First-principles data

[r²SCAN] Zr6CN (P-31c, no. 163): bulk modulus = 133 GPa
[r2SCAN+U] AlTi7F24 (P-1, no. 2): bulk modulus = 20 GPa
[r²SCAN] Na2ZrSiO5 (P21/c, no. 14): bulk modulus = 105 GPa
[r2SCAN+rVV10] Mg2Ag6Ga (P42/mnm): bulk modulus = 94 GPa
[r²SCAN] GeS2 (I-42d, no. 122): bulk modulus = 24 GPa; vs measured: GeS2 (amorphous): bulk modulus = 13.5 GPa
[r2SCAN+rVV10] V3Sb4 (C2/m): bulk modulus = 72 GPa
[r2SCAN+rVV10] Ta4Ni3 (P6/mmm): bulk modulus = 232 GPa
[r²SCAN] NdHoZr2O7 (Imma, no. 74): bulk modulus = 178 GPa
[r²SCAN] Dy2InSi2 (Pbam, no. 55): bulk modulus = 80 GPa
[r2SCAN+rVV10] InSbSe (P21/m, no. 11): bulk modulus = 21 GPa
[r²SCAN] Ni4B3 (C2/c): bulk modulus = 234 GPa
[r²SCAN] ZrTi4N6 (C2/m, no. 12): bulk modulus = 237 GPa
[r²SCAN] Co3Ni5 (Cmmm, no. 65): bulk modulus = 218 GPa
[r²SCAN] TiPt7 (Fm-3m, no. 225): bulk modulus = 263 GPa
[r²SCAN] AgSc5S8 (F-43m, no. 216): bulk modulus = 76 GPa
[r²SCAN] Pa5Sc3 (P4/mmm, no. 123): bulk modulus = 73 GPa
[r²SCAN] Mg3SeS2 (Cc, no. 9): bulk modulus = 56 GPa
[r²SCAN] RbEr(SeO3)Cl2 (P21/c, no. 14): bulk modulus = 30 GPa
[r²SCAN] ErNiIn (P-62m): bulk modulus = 98 GPa
[r²SCAN] ZnGeF6 (R-3, no. 148): bulk modulus = 36 GPa
[r2SCAN+U] Cu23SnO24 (P-1, no. 2): bulk modulus = 123 GPa
[r2SCAN+rVV10] Ta3Al2N (P4132, no. 213): bulk modulus = 231 GPa
[r²SCAN] SmZnPO (R-3m): bulk modulus = 107 GPa
[r2SCAN+rVV10] SrCa3Sn4O12 (Pm): bulk modulus = 169 GPa
[r²SCAN] Ti2NbO6 (Cmmm, no. 65): bulk modulus = 228 GPa
[r2SCAN+rVV10] CaLaMg (P4/nmm, no. 129): bulk modulus = 25 GPa
[r2SCAN+rVV10] Ti(CO3)2 (Pa-3, no. 205): bulk modulus = 63 GPa
[r²SCAN] TiB (Cmcm, no. 63): bulk modulus = 216 GPa
[r²SCAN] NiPt3Si4 (P21/m, no. 11): bulk modulus = 189 GPa
[r²SCAN] NiFeV4O12 (C2/m, no. 12): bulk modulus = 61 GPa
[r2SCAN+rVV10] wadsleyite (Mg2SiO4) (Imma): bulk modulus = 176 GPa; vs measured: bulk modulus = 170.3 GPa (wadsleyite, polycrystal, 300 K, adiabatic, anhydrous, ultrasonic interferometry)
[r²SCAN] Mn3CoSi4 (R3, no. 146): bulk modulus = 186 GPa